First-principles data

With r2SCAN meta-GGA, we obtain for NdPmAl2O6 (Imm2) a mh* along a of 1.7 m_0, a hole effective mass along [001] of 1.7 m_0 and a m*h,b of 2.0 m_0.
Calculations on Na3Sr2TcO6 (C2/m) with r2SCAN meta-GGA yield an effective mass of holes at 2° to the c-axis of 27 m_0 and a m*h,b of 48 m_0.
Calculations on Sr5CrN5 (C2/m) with r2SCAN meta-GGA yield a hole effective mass at 3° from the a axis of 0.84 m_0, a m*h,b of 1.0 m_0 and a mh at 3° to the (001) plane normal of 6.5 m_0.
With r²SCAN+rVV10, we obtain for SbTeBr (P3m1) a hole effective mass mh* in the (001) plane of 0.80 m_0 and a hole effective mass along [001] of 0.40 m_0.
With r2SCAN meta-GGA, we obtain for olivine-type LiInSiO4 a m*h,b of 1.5 m_0, a hole effective mass along [001] of 9.8 m_0 and a mh* along a of 34 m_0.
With r²SCAN+rVV10, we obtain for WMo3Se2S6 (P-6m2) a hole effective mass mh* in the (001) plane of 0.57 m_0 and a hole effective mass along [001] of 12 m_0.
With r²SCAN+U, we obtain for Na4Cu3FeO8 (R-3m) a hole effective mass mh* in the (001) plane of 2.3 m_0.
Calculations on MnPtSnO6 (P4_2nm) with r²SCAN+U yield a hole effective mass mh* in the (001) plane of 3.7 m_0 and a hole effective mass along [001] of 39 m_0.
With r²SCAN+rVV10, we obtain for PbGe2I6 (R-3m) a hole effective mass mh* in the (001) plane of 2.1 m_0 and a hole effective mass along [001] of 2.0 m_0.
With r2SCAN meta-GGA, we obtain for CsGdO2 (R-3m) a hole effective mass mh* in the (001) plane of 5.9 m_0 and a hole effective mass along [001] of 8.2 m_0.
With r²SCAN+rVV10, we obtain for C18H16N4Pt (C2/c) a hole effective mass along [001] of 1.3 m_0 and a m*h,b of 32 m_0.
With r²SCAN+rVV10, we obtain for AuRhCl4 (C2/c) an effective mass of holes in a direction inclined at 4° to [10−1] of 2.8 m_0, an effective mass of holes in a direction inclined at 2° to [101] of 9.2 m_0 and a m*h,b of 31 m_0.
With r²SCAN+U, we obtain for Ba5Cr5O14 (C2/m) a mh* along a of 8.2 m_0 and a m*h,b of 11 m_0.
Calculations on Cs3NaSe2 (Ibam) with r²SCAN+rVV10 yield a hole effective mass along [001] of 1.7 m_0 and a mh* along a of 3.9 m_0.
Calculations on MnWF6 (R-3) with r²SCAN+U yield a hole effective mass mh* in the (001) plane of 12 m_0 and a hole effective mass along [001] of 7.3 m_0.
With r²SCAN+rVV10, we obtain for Rb2OsO2Br4 (I4/mmm) a hole effective mass mh* in the (001) plane of 1.5 m_0.
With r²SCAN+U, we obtain for LaCoAsO6 (C2) an effective mass of holes in a direction inclined at 2° to [101] of 2.3 m_0, an effective mass of holes in a direction inclined at 6° to [10−1] of 3.2 m_0 and a m*h,b of 3.6 m_0.
Calculations on Na3Ca2YbBiSb2 (Amm2) with r²SCAN+rVV10 yield a mh* along a of 24 m_0.
With r2SCAN meta-GGA, we obtain for BaGaSnH (P3m1) a hole effective mass mh* in the (001) plane of 0.14 m_0 and a hole effective mass along [001] of 0.89 m_0.
With r2SCAN meta-GGA, we obtain for GeO2 (P1) an effective mass of holes in a direction inclined at 5° to [1−10] of 4.6 m_0 and a mh at 7° to the (001) plane normal of 10 m_0.
With r2SCAN meta-GGA, we obtain for La2ZnPdO6 (P2_1/c) a hole effective mass at 12° from the a axis of 2.6 m_0, a m*h,b of 2.9 m_0 and a mh at 12° to the (001) plane normal of 5.1 m_0.
With r²SCAN+rVV10, we obtain for C10H8Cl2HgN2S2 (C2/c) a hole effective mass at 3° from the a axis of 4.5 m_0, a m*h,b of 7.7 m_0 and a mh at 3° to the (001) plane normal of 19 m_0.
With r²SCAN+rVV10, we obtain for Li3Y2PuTe6 (C2/m) a mh* along a of 0.45 m_0, a m*h,b of 1.4 m_0 and a hole effective mass perpendicular to the ab plane of 2.8 m_0.
Calculations on Ra2MoF8 (C2/m) with r²SCAN+U yield a hole effective mass along [001] of 7.6 m_0.
With r2SCAN meta-GGA, we obtain for Na4Sn4(C2O4)3F6 (P-1) an effective mass of holes in a direction inclined at 8° to [110] of 1.2 m_0 and a hole eff. mass (25° from bc-plane normal) of 5.7 m_0.
With r2SCAN meta-GGA, we obtain for C-type RhP3O9 a hole eff. mass (8° from bc-plane normal) of 3.0 m_0 and an effective mass of holes at 8° to the c-axis of 40 m_0.
Calculations on In2V3Cl8 (C2/m) with r²SCAN+U+rVV10 yield a hole eff. mass (5° from bc-plane normal) of 7.4 m_0, an effective mass of holes at 5° to the c-axis of 11 m_0 and a m*h,b of 24 m_0.
Calculations on Ca3BiAs (Pmmn) with r²SCAN+rVV10 yield a m*h,b of 0.21 m_0, a mh* along a of 2.0 m_0 and a hole effective mass along [001] of 2.7 m_0.
With r²SCAN+U, we obtain for CoTiF6 (C2/m) a mh at 20° to the (001) plane normal of 8.8 m_0 and a m*h,b of 17 m_0.
With r²SCAN+rVV10, we obtain for Tl3YSc2Te6 (C2/m) a mh at 2° to the (001) plane normal of 0.13 m_0 and an effective mass of holes in the plane normal to that direction of 0.28 m_0.
With r2SCAN meta-GGA, we obtain for UFeH6 (C2/m) a m*h,b of 4.1 m_0, an effective mass of holes in a direction inclined at 2° to [101] of 4.7 m_0 and an effective mass of holes in a direction inclined at 4° to [10−1] of 49 m_0.
Calculations on SnMoF6 (C2/m) with r²SCAN+U yield a hole eff. mass (4° from bc-plane normal) of 1.6 m_0, a m*h,b of 4.6 m_0 and an effective mass of holes at 4° to the c-axis of 4.8 m_0.